compound	case	method	remark	result
Al2O3-covered Al0.25Ga0.75N(0001)	O vacancy (charge 0; 3.6 Å into the amorphous Al2O3 from the interface at the Ga face (0001) of Al0.25Ga0.75N; nearest its centre are Al at 1.6 Å, Al at 1.7 Å and Al at 2.1 Å) in a stack	PBEsol on HSE06 geometries	atoms' shifts narrowly missed their lab check; one small model of the interface; the glass has partly ordered	initial-state Al 2p binding energy shift due to the defect, for a single atom 1.6 Å from the defect centre -0.09 eV; initial-state Al 2p binding energy shift due to the defect, for a single atom 1.7 Å from the defect centre 0.18 eV; initial-state Al 2p binding energy shift due to the defect, for a single atom 2.1 Å from the defect centre 0.09 eV; initial-state O 1s binding energy shift due to the defect, for a single atom 2.2 Å from the defect centre 0.30 eV; average initial-state O 1s BE shift due to the defect for 2 atoms 2.6 Å from its center 0.07 eV; initial-state Al 2p binding energy shift due to the defect, for a single atom 2.8 Å from the defect centre -0.03 eV
amorphous Al2O3 on amorphous InGaZnO4	O vacancy with added H and F (charge +2; 0.1 Å into the amorphous Al2O3 from the interface; nearest its centre are F at 0.6 Å, H at 1.4 Å and Al at 2.0 Å) in a stack	PBEsol on HSE06 geometries	atoms' shifts narrowly missed their lab check; one small model of the interface; includes a wider rearrangement of the stack	initial-state Al 2p binding energy shift due to the defect, for a single atom 3.2 Å from the defect centre 0.52 eV; initial-state O 1s binding energy shift due to the defect, for a single atom 3.3 Å from the defect centre 0.53 eV; initial-state O 1s binding energy shift due to the defect, for a single atom 3.4 Å from the defect centre 0.73 eV; initial-state Zn 2p binding energy shift due to the defect, for a single atom 3.6 Å from the defect centre 0.49 eV; initial-state Ga 2p binding energy shift due to the defect, for a single atom 3.7 Å from the defect centre 0.05 eV; initial-state O 1s binding energy shift due to the defect, for a single atom 3.8 Å from the defect centre 0.17 eV
bilayer of a-HfO2 on top of a-Al2O3	O vacancy (charge 0; 3.1 Å into the amorphous Al2O3 from the interface; nearest its centre are Al at 1.6 Å, Al at 1.6 Å and Al at 1.8 Å) in a stack	PBEsol on HSE06 geometries	atoms' shifts narrowly missed their lab check; one small model of the interface	initial-state Al 2p core-level shift (CLS) in binding energy due to the defect for a single atom at 1.6 Å from its centre (lower in value of 2 inequivalent sites there) 0.04 eV; initial-state contribution to the defect-induced Al 2p binding-energy shift ΔE_B of an individual atom 1.6 Å from the defect center (algebraically higher of 2 distinct shifts at that distance) 0.20 eV; initial-state Al 2p binding energy shift due to the defect, for a single atom 1.8 Å from the defect centre 0.20 eV; initial-state O 1s binding energy shift due to the defect, for a single atom 2.3 Å from the defect centre 0.25 eV; mean initial-state O 1s core-electron binding energy shift (ΔCEBE) induced by the defect on 2 atoms lying 2.5 Å from its centre, the lower in value of 2 classes at that radius 0.12 eV; initial-state contribution to the defect-induced O 1s binding-energy shift ΔE_B of an individual atom 2.5 Å from the defect center (algebraically higher of 2 distinct shifts at that distance) 0.23 eV